DFT results

r²SCAN run on VFe3Al2 (Cmmm) finished: bulk modulus B_0 = 110 GPa
r2SCAN+rVV10 run on NaBaScSi2O7(001) (P21/m) (remark: about 1.0 eV less on a face of like energy) finished: electron affinity E_ea calculated with a semilocal XC functional = 1.29 eV, semilocal ionization energy = 6.58 eV